Computed values

Formula; Space group; System; Functional; Remark; Surface energy per unit area [J/m^2]
CrMoCN; No. 156; (11-20) facet, 7.0 Å thick film; PBE; doubtful; 2.40
FeCoPt2; Pmmm; (110) surface, 6.5 Å film; BLYP; doubtful: it includes the strain energy of another functional's geometry; 1.28